Calculated properties

TiMo5Ir2 (P-4m2) | r²SCAN | atomic volume: 15 A^3/atom